Calculated properties

hexagonal BaPd6Ge4 (#187), V_Ge⁰ (9-fold site), calculated in a cell of 33 atoms / DFT (r2SCAN) / density of states within about 0.4 eV of the Fermi energy: 0.398 states/eV per atom
Sr3MgCu3 (P21/m), neutral Sr vacancy (6-fold site), 28-atom cell / DFT (r2SCAN) / density of states within about 0.4 eV of the Fermi energy: 0.551 states/eV per atom
rhombohedral Zr3NbTe8 (#166), Al_Nb, 1/4 substitution / DFT (r2SCAN) / density of states within about 0.4 eV of the Fermi energy: 0.386 states/eV per atom
orthorhombic SnW2MoS8 (#25), P_S (next to 1 Mo and 2 W), 1/16 substitution / HSE06+D3(BJ) / density of states within about 0.4 eV of the Fermi energy: 0.195 states/eV per atom
211 MAX phase Ta2AlC / HSE12s / density of states within about 0.4 eV of the Fermi energy: 0.263 states/eV per atom
tetragonal Hf2SiGe (#123) / sX-LDA / density of states within about 0.4 eV of the Fermi energy: 0.224 states/eV per atom
Hf4S3Se3Te2 (Cm) / DFT (LDA) (remark: doubtful) / density of states within about 0.4 eV of the Fermi energy: 0.188 states/eV per atom
orthorhombic Ag2In (#62) / DFT (r2SCAN) / density of states within about 0.4 eV of the Fermi energy: 0.279 states/eV per atom
monoclinic ScCu9Al2 (#12), V_Cu⁰ (6-fold site), calculated in a cell of 36 atoms / hybrid DFT (HSE06) / density of states within about 0.4 eV of the Fermi energy: 0.346 states/eV per atom
HfCuGeSi (P4/nmm), neutral Ge vacancy, 32-atom cell / BEEF-vdW / density of states within about 0.4 eV of the Fermi energy: 0.381 states/eV per atom
YbMgSi (Pnma), Ag substituting for Mg, 1 in 8 / optB86b-vdW / density of states within about 0.4 eV of the Fermi energy: 0.253 states/eV per atom
BaIrRhGa5 (C2/m) / DFT (r2SCAN) / density of states within about 0.4 eV of the Fermi energy: 0.414 states/eV per atom / ΔE_mix vs. Immm BaIr2Ga5 and Immm BaRh2Ga5: -1.338 meV per atom
Fe5CoPd4 (Pmmm) / hybrid DFT (HSE06) (remark: doubtful: the cells may be in different spin or electronic states, so their differences needn't come from the stated change) / density of states within about 0.4 eV of the Fermi energy: 0.361 states/eV per atom / spin polarization around the Fermi energy: -47.79 %
Rh2AgSe4 (I41/amd), I substituting for Se, 1 in 16 / DFT (r2SCAN) / density of states within about 0.4 eV of the Fermi energy: 0.459 states/eV per atom
orthorhombic Y3InS (#63), P_S, 1/6 substitution / r2SCAN+SOC / density of states within about 0.4 eV of the Fermi energy: 0.691 states/eV per atom
Hf2ZrC2N (P-3m1) / DFT-PBEsol / density of states within about 0.4 eV of the Fermi energy: 0.167 states/eV per atom
CaYRhPd (F-43m), neutral Ca vacancy, 32-atom cell / DFT-PBEsol / density of states within about 0.4 eV of the Fermi energy: 0.473 states/eV per atom
Bi2CuO4 (P4/ncc), Sb substituting for Bi, 1 in 8 / DFT-PBEsol (remark: not the ground state; doubtful: the moment doesn't fit the electron count, so bands are partly filled on this k-mesh) / density of states within about 0.4 eV of the Fermi energy: 0.166 states/eV per atom / spin polarization around the Fermi energy: 44.96 % / M_tot per cell: 3.833 Bohr magnetons / maximum site-projected spin moment: 0.538 Bohr magnetons
orthorhombic TaIrSi (#62) / DFT (LDA) / density of states within about 0.4 eV of the Fermi energy: 0.322 states/eV per atom
cubic Nb3Te (#223) / vdW-DF-cx / density of states within about 0.4 eV of the Fermi energy: 0.527 states/eV per atom
monoclinic Sn4S5Te3 (#6), V_Sn⁰ (site 2 of 4), calculated in a cell of 24 atoms / SG4 / density of states within about 0.4 eV of the Fermi energy: 0.216 states/eV per atom
ScNi2Ga (Fm-3m), neutral Ni vacancy, 32-atom cell / DFT-PBEsol / density of states within about 0.4 eV of the Fermi energy: 0.646 states/eV per atom
hexagonal Hf2CSi (#194), Hf_i⁰, calculated in a cell of 32 atoms / DFT-PBEsol / density of states within about 0.4 eV of the Fermi energy: 0.385 states/eV per atom
tetragonal VCrFe5 (#107) / DFT-PBEsol / density of states within about 0.4 eV of the Fermi energy: 0.827 states/eV per atom / spin polarization around the Fermi energy: 16.27 % / maximum site-projected spin moment: 2.481 Bohr magnetons / ΔE_mix vs. I4/mmm Cr2Fe5 and I4/mmm V2Fe5: -12.85 meV per atom